orthorhombic IrRuSi₂ in Pmn2₁, orthorhombic by r2SCAN → formation energy -0.7 eV atom⁻¹
orthorhombic Ru₂ZnAl₃ in Cmmm, orthorhombic by LDA (remark: doubtful: it includes the strain energy of another functional's geometry) → formation energy -0.5 eV atom⁻¹
monoclinic LaSeO₃F in P2₁/m, monoclinic by r2SCAN → formation energy -2.5 eV atom⁻¹
rhombohedral ordered Sn₀.₆Si₀.₄ in R3̄m, rhombohedral by PBEsol → formation energy 0.1 eV atom⁻¹
rhombohedral In₂SSe₂ in R3̄m, rhombohedral by PET-OMAD-S+D3(BJ) (machine-learned potential) → formation energy -0.5 eV atom⁻¹
B4PAs2Sb in R3m by r2SCAN → formation energy 0.0 eV atom⁻¹
tetragonal BaLaS₂F in P4/nmm, tetragonal by vdW-DF-cx → formation energy -3.0 eV atom⁻¹
Ta3Ir4Cu in Pmmm by r²SCAN+SOC → formation energy -0.5 eV atom⁻¹
monoclinic Cu₂NiZrO₄ in P2/m, monoclinic by PBEsol → formation energy -1.5 eV atom⁻¹
orthorhombic TiCrSi₄C₆ in Pmm2, orthorhombic by HSE06 → formation energy -0.1 eV atom⁻¹
NbAlCo4 in F-43m by r2SCAN (remark: doubtful) → formation energy -0.2 eV atom⁻¹
tetragonal TaCu₂ in I4/mmm, tetragonal by PBEsol → formation energy 0.1 eV atom⁻¹